Computed values

HSE06 on r2SCAN geometries run on a-InGaZnO4, Zn atom (with a share of the trapped electrons; neighbours O at 1.97, 2.04 and 2.05 Å; nearest metal Ga at 2.50 Å; 4.31 Å from the defect) at interstitial H (charge -1; as a hydroxyl; nearest metals Ga at 2.2 Å, Zn at 2.3 Å, Ga at 2.7 Å, Ga at 2.7 Å and In at 3.0 Å) (remark: such values missed their lab check; a learned potential made the glass; metals trap two of the electrons, and in HSE06 such forms are almost never as stable as charge +1) finished: ⁶⁷Zn NMR quadrupolar coupling parameter C_Q = -19.6 MHz, EFG asymmetry parameter η = 0.40